Zn on Ge's site in free-standing monolayer GeSe (puckered) was studied in HSE (remark: a charge is only barely stable), where its most stable charge state for EF at midgap equals 0.00 e, its most positive stable charge state equals 0.00 e and its q_min (stable charge states) equals -1 e. Within ωB97M-V//ωB97X-D3(BJ), Ru(CO)2⁻ formation through loss of neutral CO in DEA to gaseous Ru(CO)3 (remark: not checked against measurements) is found to have a thermochemical threshold Eth(0 K) of 0.35 eV. Within GGA-PBEsol, Fe [#229] (pure shear stress on the (112) plane in the [-1-11] direction) is found to have a bond length d of the most stretched Fe–Fe pair at a shear strain of 0% of 2.788 angstrom, a bond length d of the most stretched Fe–Fe pair at a shear strain of 1.4% of 2.810 angstrom, a bond length d of the most stretched Fe–Fe pair at a shear strain of 3.5% of 2.843 angstrom, a bond length d of the most stretched Fe–Fe pair at a shear strain of 7% of 2.901 angstrom, a bond length d of the most stretched Fe–Fe pair at a shear strain of 10.5% of 2.961 angstrom and a bond length d of the most stretched Fe–Fe pair at a shear strain of 14% of 3.025 angstrom. Within r²SCAN+rVV10 with HSE06 band edges + a hydrogenic model with r²SCAN's band mass, Cu at an interstitial site (Cu_i) in 2H-MoTe2 [#194] (under the most favourable growth conditions for the dopant, Δμ_Cu = 0 eV relative to the elemental phase) (remark: a lower state may be missing; not converged with the cell's size; not checked against measurements) is found to have an E_form at the VBM (q = 0) of 1.50 eV. Within one-shot HSE06 on r²SCAN+rVV10 orbitals and geometries, an unsupported 8-cation-layer ZrO2 (-101) slab cleaved from the monoclinic P21/c phase (surface loading of 3 H2O for every 35 Å² of each face) (remark: not checked against measurements; sensitive to the arrangement of H; the k-mesh can miss a band edge) is found to have an electron affinity E_vac − EC (bulk EC, avg. of both faces) of 1.82 eV. Tetrakis(dimethylamido)hafnium adsorbed on a full inhibitor layer of 3-hexyne (bound by hexyne → C6H9* + ½ H2; 3.3 per nm²) on bare Mo(110) (1.54 nm² cell) was studied in r²SCAN+rVV10, where its minimum molecule–inhibitor H–H distance equals 2.13 angstrom, its elevation of the precursor's Hf above the highest non-hydrogen atom of the undisturbed layer equals 3.5 angstrom and its Bader net charge of the adsorbate equals 0.02 e. one Mn atom on free-standing monolayer 1T-TiS2 with one S vacancy in the upper face (where it lands from below) was studied in r²SCAN+rVV10, where its atoms-in-molecules (AIM) charge on Mn equals 1.17 e, its local magnetic moment on the Mn atom from Hirshfeld partitioning equals 4.32 μB, its total magnetization equals 1.04 μB and its distance of closest approach between Mn and S atoms equals 2.27 angstrom. Within r²SCAN, TaN [P-6m2] (WC-type structure, in shear on (11-22) along [11-2-3], other stresses relaxed) is found to have a modulus of rigidity at low strain of 300 GPa.